## RbK2P [Fm-3m], (110) surface, 16.8 Å film
LDA results
calculated lowest direct bandgap: 0.295 eV